Calculated properties

With r2SCAN meta-GGA, we obtain for Ca2HfTiO6 [P21/c] a strongest IR peak position of 179 cm^-1, an IR intensity of the most intense mode of 1474 km/mol, a ΣI_IR of 14652 km/mol and a highest LO frequency of the IR-active modes of 744 cm^-1. With r2SCAN+rVV10 and r2SCAN, we obtain for monoclinic BaAgInTe3 [P21/m] a strongest IR peak position of 129 cm^-1, an IR intensity of the most intense mode of 192 km/mol, a ΣI_IR of 805 km/mol and a highest LO frequency of the IR-active modes of 187 cm^-1. Calculations on Zn2WMoN4 [P-6m2] with r2SCAN meta-GGA yield a strongest IR peak position of 524 cm^-1, an IR intensity of the most intense mode of 1725 km/mol, a ΣI_IR of 4770 km/mol and a highest LO frequency of the IR-active modes of 737 cm^-1. Calculations on MgGeSb2 [I-42d] with r2SCAN+rVV10 and r2SCAN yield a strongest IR peak position of 263 cm^-1, an IR intensity of the most intense mode of 358 km/mol, a ΣI_IR of 597 km/mol and a highest LO frequency of the IR-active modes of 275 cm^-1. With r2SCAN+U and HSE06, we obtain for FeTiO3 [Cc] a strongest IR peak position of 366 cm^-1, an IR intensity of the most intense mode of 783 km/mol, a ΣI_IR of 6828 km/mol and a highest LO frequency of the IR-active modes of 786 cm^-1. Calculations on orthorhombic BaSr3Ge2 [Pmc21] with r2SCAN meta-GGA yield a strongest IR peak position of 72 cm^-1, an IR intensity of the most intense mode of 305 km/mol, a ΣI_IR of 1720 km/mol and a highest LO frequency of the IR-active modes of 166 cm^-1. Calculations on Ba2OTe [P4/nmm] with r2SCAN+rVV10 and r2SCAN yield a strongest IR peak position of 218 cm^-1, an IR intensity of the most intense mode of 1086 km/mol, a ΣI_IR of 2056 km/mol and a highest LO frequency of the IR-active modes of 433 cm^-1. Calculations on rhombohedral ZnInAsTe [R3m] with r2SCAN+rVV10 and r2SCAN yield a strongest IR peak position of 223 cm^-1, an IR intensity of the most intense mode of 280 km/mol, a ΣI_IR of 680 km/mol and a highest LO frequency of the IR-active modes of 244 cm^-1. Calculations on trigonal Rb2RhF6 [P-3m1] with r2SCAN and HSE06 yield a strongest IR peak position of 577 cm^-1, an IR intensity of the most intense mode of 868 km/mol, a ΣI_IR of 1546 km/mol and a highest LO frequency of the IR-active modes of 631 cm^-1. With r2SCAN meta-GGA, we obtain for In2WO6 [P42/mnm] a strongest IR peak position of 294 cm^-1, an IR intensity of the most intense mode of 3835 km/mol, a ΣI_IR of 12226 km/mol and a highest LO frequency of the IR-active modes of 762 cm^-1. Calculations on monoclinic Ag3MgF7 [C2/m] with r2SCAN and HSE06 yield a strongest IR peak position of 405 cm^-1, an IR intensity of the most intense mode of 644 km/mol, a ΣI_IR of 3083 km/mol and a highest LO frequency of the IR-active modes of 532 cm^-1. With r2SCAN and PBEsol+U, we obtain for orthorhombic LaMnN2 [Pmmn] a strongest IR peak position of 516 cm^-1, an IR intensity of the most intense mode of 2289 km/mol, a ΣI_IR of 7471 km/mol and a highest LO frequency of the IR-active modes of 679 cm^-1. With r2SCAN+rVV10 and r2SCAN, we obtain for Sr2BiInS5 [Cmc21] a strongest IR peak position of 103 cm^-1, an IR intensity of the most intense mode of 669 km/mol, a ΣI_IR of 4137 km/mol and a highest LO frequency of the IR-active modes of 365 cm^-1. Calculations on rhombohedral YSc(BO3)2 [R-3] with r2SCAN meta-GGA yield a strongest IR peak position of 1217 cm^-1, an IR intensity of the most intense mode of 5725 km/mol, a ΣI_IR of 10154 km/mol and a highest LO frequency of the IR-active modes of 1380 cm^-1. Calculations on trigonal Cs2LiScI6 [P-3m1] with r2SCAN+rVV10 and r2SCAN yield a strongest IR peak position of 234 cm^-1, an IR intensity of the most intense mode of 757 km/mol, a ΣI_IR of 1645 km/mol and a highest LO frequency of the IR-active modes of 306 cm^-1. With r2SCAN meta-GGA, we obtain for cubic calcium scandate (CaSc2O4) [Fd-3m] a strongest IR peak position of 283 cm^-1, an IR intensity of the most intense mode of 5018 km/mol, a ΣI_IR of 6563 km/mol and a highest LO frequency of the IR-active modes of 672 cm^-1. Calculations on monoclinic Cs2Hg3I8·H2O [Cm] with r2SCAN+rVV10 and r2SCAN yield a strongest IR peak position of 3720 cm^-1, an IR intensity of the most intense mode of 634 km/mol, a ΣI_IR of 2330 km/mol and a highest LO frequency of the IR-active modes of 3722 cm^-1. Calculations on Ba2Ge5Si3O18 [P-6] with r2SCAN meta-GGA yield a strongest IR peak position of 837 cm^-1, an IR intensity of the most intense mode of 3348 km/mol, a ΣI_IR of 19664 km/mol and a highest LO frequency of the IR-active modes of 1132 cm^-1. Calculations on monoclinic lithium triniobate (LiNb3O8) [Cm] with r2SCAN meta-GGA yield a strongest IR peak position of 502 cm^-1, an IR intensity of the most intense mode of 4543 km/mol, a ΣI_IR of 20953 km/mol and a highest LO frequency of the IR-active modes of 1011 cm^-1. With r2SCAN meta-GGA, we obtain for CaLa4Cu6S10 [P-1] a strongest IR peak position of 204 cm^-1, an IR intensity of the most intense mode of 1082 km/mol, a ΣI_IR of 7875 km/mol and a highest LO frequency of the IR-active modes of 335 cm^-1. With r2SCAN+rVV10 and r2SCAN, we obtain for rhombohedral bismuth(III) telluride (Bi2Te3) [R3m] a strongest IR peak position of 77 cm^-1, an IR intensity of the most intense mode of 1109 km/mol, a ΣI_IR of 1546 km/mol and a highest LO frequency of the IR-active modes of 147 cm^-1. Calculations on Al2Te2Se [Imm2] with r2SCAN+rVV10 and r2SCAN yield a strongest IR peak position of 267 cm^-1, an IR intensity of the most intense mode of 542 km/mol, a ΣI_IR of 1638 km/mol and a highest LO frequency of the IR-active modes of 413 cm^-1. Calculations on tetragonal Ba2CuIrO6 [I4/m] with r2SCAN and HSE06 yield a strongest IR peak position of 568 cm^-1, an IR intensity of the most intense mode of 4368 km/mol, a ΣI_IR of 11107 km/mol and a highest LO frequency of the IR-active modes of 709 cm^-1. Calculations on triclinic La4MgTi3O12 [P-1] with r2SCAN+U and HSE06 yield a strongest IR peak position of 347 cm^-1, an IR intensity of the most intense mode of 2849 km/mol, a ΣI_IR of 22406 km/mol and a highest LO frequency of the IR-active modes of 691 cm^-1. With r2SCAN+U and HSE06, we obtain for rhombohedral MgTi2VO6 [R3] a strongest IR peak position of 236 cm^-1, an IR intensity of the most intense mode of 2520 km/mol, a ΣI_IR of 13610 km/mol and a highest LO frequency of the IR-active modes of 734 cm^-1. Calculations on B1 potassium iodide with r2SCAN+rVV10 and r2SCAN yield a strongest IR peak position of 110 cm^-1, an IR intensity of the most intense mode of 120 km/mol, a ΣI_IR of 120 km/mol and a highest LO frequency of the IR-active modes of 143 cm^-1. Experimentally, it has a zone-centre LO phonon of 139 cm⁻¹ (cubic). With r2SCAN+U and HSE06, we obtain for LaYTi2O6 [Pmc21] a strongest IR peak position of 350 cm^-1, an IR intensity of the most intense mode of 1360 km/mol, a ΣI_IR of 10534 km/mol and a highest LO frequency of the IR-active modes of 688 cm^-1. Calculations on rhombohedral Ba4Nb2TeO12 [R3m] with r2SCAN meta-GGA yield a strongest IR peak position of 213 cm^-1, an IR intensity of the most intense mode of 3434 km/mol, a ΣI_IR of 19852 km/mol and a highest LO frequency of the IR-active modes of 863 cm^-1. Calculations on imiterite (Ag2HgS2) with r2SCAN meta-GGA yield a strongest IR peak position of 325 cm^-1, an IR intensity of the most intense mode of 229 km/mol, a ΣI_IR of 916 km/mol and a highest LO frequency of the IR-active modes of 344 cm^-1. With r2SCAN meta-GGA, we obtain for orthorhombic barium zincate (BaZnO2) [Pna21] a strongest IR peak position of 330 cm^-1, an IR intensity of the most intense mode of 445 km/mol, a ΣI_IR of 2255 km/mol and a highest LO frequency of the IR-active modes of 596 cm^-1. With r2SCAN meta-GGA, we obtain for monoclinic La2YScS6 [P21/c] a strongest IR peak position of 213 cm^-1, an IR intensity of the most intense mode of 983 km/mol, a ΣI_IR of 6810 km/mol and a highest LO frequency of the IR-active modes of 372 cm^-1. With r2SCAN+U and HSE06, we obtain for orthorhombic MgMnGeO4 [Pnma] a strongest IR peak position of 688 cm^-1, an IR intensity of the most intense mode of 489 km/mol, a ΣI_IR of 3833 km/mol and a highest LO frequency of the IR-active modes of 845 cm^-1.